DFT results

InAl2BSb4 (P3m1, trigonal) was studied in DFT (r2SCAN), where its E_form equals 0.08 eV atom⁻¹. Within DFT (PBE), Sr3Nb2O8 (R-3m, rhombohedral) (remark: doubtful: it includes the strain energy of another functional's geometry) is found to have an E_form of -2.93 eV atom⁻¹.